First-principles data

Calculations on Fe4CoPd2Ni (space group P4/mmm) with r2SCAN yield a DOS within ~0.4 eV of E_F of 0.712 states/eV per atom, a spin polarization around the Fermi energy of -65.15 % and a largest single-site spin moment (m_max) of 3.135 μB.